Simulation summary

amorphous Al₂O₃ sandwiched between Mo(110) electrodes with 6.2 additional O atoms/nm², added Mg atom (bonded to 5 O at 1.93 to 2.33 Å; 2.5 Å into the amorphous Al2O3 from the electrode's outer plane) at Mg on Al's site (2.5 Å into the amorphous Al2O3 from the electrode's outer plane) in a stack by PBEsol ΔSCF on r2SCAN geometries (remark: atoms' shifts narrowly missed their lab check; one small model of the interface; the stack has a lower, rebuilt form; the oxide's binding energies are probably too high) => core-level Mg 2p binding energy (from the Fermi level, calibrated to one measured line) 49.17 eV